| Crystal | Space group | Case | Method | Remark | Result |
|---|---|---|---|---|---|
| Ge8SSe3Te4 | Pm | As substituting for Te (site 4 of 4), 1 in 8 | r2SCAN+rVV10 | - | cell length a 8.355 angstrom; length of lattice vector b 3.986 angstrom; length of lattice vector c 11.68 angstrom; average distance from the impurity site to the 6 nearest atoms 2.805 angstrom; per-atom volume change ΔV/V_0 -2.725 % |
| AgSnBi | R-3m | neutral Ag interstitial, 24-atom cell, from the pure elements | hybrid DFT (HSE06) | doubtful: it includes the strain energy of another functional's geometry | E_f 0.4 eV |
| W-Co compound WCo | R-3m | (11-20) surface plane, 4.0 Å film | CHGNet 0.3.0 (machine-learned potential) | - | surface energy per unit area 2.3 J/m2 |
| Pd-Ag-Sn compound Pd6Ag5Sn | P2/m | neutral Ag_{Pd} (next to 6 Ag, 4 Pd and 2 Sn), 24-atom cell | hybrid DFT (HSE06) | - | electronic DOS in a window of about ±0.4 eV centered on the Fermi energy 0.210 states/eV per atom |
| hafnium zirconium nitride HfZrN2 | P-6m2 | C_{N}, 25% C | optB88-vdW | - | electronic DOS in a window of about ±0.4 eV centered on the Fermi energy 0.258 states/eV per atom |
| Zr2Co | I4/mcm | Ti substituting for Zr, 1 in 16 | DFT (PBEsol) | - | ΔE_sub 0.1 eV |
| HfZrS2Te2 | P2/m | sheet, 3 layers | DFT (LDA) | - | theoretical E_g 0.0 eV |
| CoNi2Cu2Al5 | P4mm | - | DFT (PBEsol) | - | lowest optical phonon frequency at Γ (imaginary shown as negative) 92.92 1/cm |
| CdAl7In6Mg2Sr4 | C2 | close pair | hybrid DFT (HSE06) | doubtful: it includes the strain energy of another functional's geometry | defect pairing energy (negative when pairing is favourable) 0.137 eV |
| Cu2HgSnSTe3 | Cm | - | DFT (PBEsol) | - | average volume per atom 27 Å3/atom |
| NbW4S8Se2 | Cm | neutral W vacancy (next to 4 S and 2 Se), 30-atom cell, from the pure elements | hybrid DFT (HSE06) | doubtful: it includes the strain energy of another functional's geometry | E_f 6.3 eV |
| Zr-Ti-Zn compound Zr4TiZn | Cmmm | - | MACE-MPA-0 (machine-learned potential) | - | E_form -0.1 eV/atom |
| Au-Cu-Zn compound AuCu2Zn | Pmm2 | (110) surface plane, 10.8 Å film | HSE12s | - | work function Φ 4.7 eV |
| MgSc2SnN4 | Pmm2 | neutral Sn vacancy, 32-atom cell, from the pure elements | DFT (PBEsol) | - | E_f 6.7 eV |
| Ti2GeO6 | P4_2/mnm | - | hybrid DFT (HSE06) | - | theoretical largest gap near E_F 3.016 eV; theoretical energy gap between occupied and unoccupied states 3.016 eV |
| Rb2KNb3O9 | P3m1 | - | DFT (PBEsol) | - | bulk modulus 113 GPa |
| cesium rubidium copper phosphide CsRb3Cu2P2 | Pm | Ba_{Cs}, 1 in 4 | DFT (r2SCAN) | - | cell length a 6.553 angstrom; length of lattice vector b 5.949 angstrom; length of lattice vector c 6.393 angstrom; average distance from the impurity site to the 16 nearest atoms 3.809 angstrom; per-atom volume change ΔV/V_0 -2.230 % |
| RuAgCsBr3Cl3 | P1 | - | hybrid DFT (HSE06) | doubtful: the cells may be in different spin or electronic states, so their differences needn't come from the stated change | largest local spin magnetic moment μ_spin 1.576 Bohr magnetons |
| Ca-Pd-Au compound Ca2PdAu | - | (010) film, about 9 Å thick (on the ordered crystal's own axes) | DFT (r2SCAN) | - | work function Φ 3.0 eV |
| In2Ga3As2Sb3 | Imm2 | (100) surface, 4.3 Å film | DFT (r2SCAN) | - | CBM depth below vacuum 4.1 eV |
| TiMg2GeN4 | Pmn2_1 | - | hybrid DFT (HSE06) | - | mass per unit volume 3.897 g cm⁻³; average nearest-neighbor distance 1.916 angstrom; cell length a 6.484 angstrom; length of lattice vector b 5.754 angstrom; length of lattice vector c 5.142 angstrom; avg. distance from Ge to its 4 NNs 1.869 angstrom |
| half-Heusler BiPdYb | - | (110) surface plane, 9.4 Å film | DFT (r2SCAN) | doubtful | surface energy per unit area 0.9 J/m2 |
| Ag2HgGeTe4 | I-42m | (100) surface, 15.8 Å film | PET-OMAD-S+D3(BJ) (machine-learned potential) | - | surface energy per unit area 0.6 J/m2 |
| VMn2As | Fm-3m | - | HLE17 | - | electronic DOS in a window of about ±0.4 eV centered on the Fermi energy 0.354 states/eV per atom |